Calculated properties

HgGe₃Si₄As₂ (P3̄m1, no. 164) by r2SCAN+rVV10 → energy above competing phases 63 meV/atom, cohesive energy 3.81 eV/atom